Computed values

Task: estimate the PET-OMAD-S (machine-learned potential) result for ScGe2SbTe5 [P3m1] (remark: doubtful: it includes the strain energy of another functional's geometry).
Answer: ΔHf -0.4 eV/atom

Q: What does PBE+U give for Sr2RhMnO6 [P-3m1]?
A: The ΔHf is -2.2 eV/atom.

Q: What does r2SCAN+rVV10 give for a nanosheet of ReMoS4 (remark: doubtful: it includes the strain energy of another functional's geometry)?
A: The ΔHf is -0.7 eV/atom.

Task: estimate the r2SCAN meta-GGA result for IrCo3SiGe [Pm] (remark: doubtful: it includes the strain energy of another functional's geometry).
Answer: ΔHf -0.2 eV/atom

Q: What does GGA-PBE give for Ge9Si5 [R3m]?
A: The ΔHf is 0.0 eV/atom.

Task: estimate the DFT-LDA result for HfW5Si9 [Fmm2] (remark: doubtful: it includes the strain energy of another functional's geometry).
Answer: ΔHf -0.3 eV/atom

Q: What does GGA-PBEsol give for Sn2GaInO6 [R3]?
A: The ΔHf is -1.6 eV/atom.

Task: estimate the AM05 result for Hg4Mg3S2Se5 [R3m].
Answer: ΔHf -0.7 eV/atom

Q: What does r2SCAN+D3(BJ) give for SnMgO2 [P4mm]?
A: The ΔHf is -1.9 eV/atom.

Q: What does rev-vdW-DF2 give for NbW2MoTe8 [Pmm2]?
A: The ΔHf is -0.2 eV/atom.

Task: estimate the GGA-PBE result for NbTaAsP [Imm2].
Answer: ΔHf -0.8 eV/atom

Task: estimate the GGA-PBEsol result for Ga3Sc2YN6 [P3m1].
Answer: ΔHf -1.0 eV/atom

Task: estimate the DFT-LDA result for Pd8PI [P-4] (remark: doubtful: it includes the strain energy of another functional's geometry).
Answer: ΔHf -0.2 eV/atom

Task: estimate the MACE-MPA-0 (machine-learned potential) result for CuInI4 [R-3m].
Answer: ΔHf -0.2 eV/atom

Q: What does vdW-DF2 give for Si2GeO6 [C222] (remark: doubtful: it includes the strain energy of another functional's geometry)?
A: The ΔHf is -2.4 eV/atom.

Task: estimate the MACE-MPA-0 (machine-learned potential) result for arsenic monosulfide [Fm-3m].
Answer: ΔHf 0.2 eV/atom
As measured, As4S4 (α, monoclinic, P21/c) has a formation enthalpy of -146 kJ/mol (298.15 K).